According to r²SCAN, a (101) slab of marcasite-type As2Ru (remark: on (101), next to As and Ru) has a final-state energy for H2 dissociation onto adjacent sites (r2SCAN) of -0.39 eV.
According to r²SCAN, a (111) slab of tulameenite (CuFePt2) (remark: on (111), next to Pt) has a final-state energy for H2 dissociation onto adjacent sites (r2SCAN) of -0.97 eV.
According to r²SCAN, the (112) surface of Ni2Cu2Zn3Sn (P-4m2) (remark: on (112), next to Cu, Ni and Zn) has a final-state energy for H2 dissociation onto adjacent sites (r2SCAN) of -0.55 eV.
At the r²SCAN level, a (100) slab of irarsite (AsIrS) (P213) (remark: on (100), next to As and Ir) shows a final-state energy for H2 dissociation onto adjacent sites (r2SCAN) of -1.28 eV.
At the r²SCAN level, a (110) slab of half-Heusler MgNiSb (F-43m) (remark: on (110), next to Ni) shows a final-state energy for H2 dissociation onto adjacent sites (r2SCAN) of -0.54 eV.
According to r²SCAN, the (100) surface of Cu2Cr3IrSe8 (P4332) (remark: on (100), next to Ir and Se) has a final-state energy for H2 dissociation onto adjacent sites (r2SCAN) of -0.32 eV.
At the r²SCAN level, a (001) slab of Rh8TeZn6 (P4/mmm) (remark: on (001), next to Rh) shows a final-state energy for H2 dissociation onto adjacent sites (r2SCAN) of -1.31 eV.
According to r²SCAN, a (010) slab of HgMn2PtTe40Zn36 (Pm) (remark: on the HgZn2PtTe4 side of (010), next to Pt) has a final-state energy for H2 dissociation onto adjacent sites (r2SCAN) of -0.52 eV.
According to r²SCAN, a (119) slab of Au7In3Pd8 (Amm2) (remark: on the first side of (119), next to Au and Pd) has a final-state energy for H2 dissociation onto adjacent sites (r2SCAN) of -0.73 eV.
At the r²SCAN level, a (010) slab of Ag2HgS3SeSi (Cm) (remark: on (010), next to Ag, Hg and S) shows a final-state energy for H2 dissociation onto adjacent sites (r2SCAN) of 0.05 eV.
At the r²SCAN level, a (331) slab of Cu7In3Pt8 (Cmmm) (remark: on (331), next to Cu and Pt) shows a final-state energy for H2 dissociation onto adjacent sites (r2SCAN) of -0.91 eV.
According to r²SCAN, the (001) surface of La6RuI10 (P-1) (remark: on (001), next to La and Ru) has a final-state energy for H2 dissociation onto adjacent sites (r2SCAN) of -1.30 eV.
According to r²SCAN, a (01-14) slab of AuTe5Y6 (P-3m1) (remark: on (01−14), next to Au and Y) has a final-state energy for H2 dissociation onto adjacent sites (r2SCAN) of -0.73 eV.
At the r²SCAN level, a (11-20) slab of Mg3NiSbTe2 (R3m) (remark: on (11−20), next to Mg and Ni) shows a final-state energy for H2 dissociation onto adjacent sites (r2SCAN) of -0.54 eV.
At the r²SCAN level, a (001) slab of Ba3O3Pb2 (P4/nmm) (remark: on the BaO side of (001), next to Ba and O) shows a final-state energy for H2 dissociation onto adjacent sites (r2SCAN) of -0.03 eV.
At the r²SCAN level, a (10-2) slab of Ge6HfSe6Y11 (C2) (remark: on (10−2), next to Ge, Hf and Y) shows a final-state energy for H2 dissociation onto adjacent sites (r2SCAN) of 0.09 eV.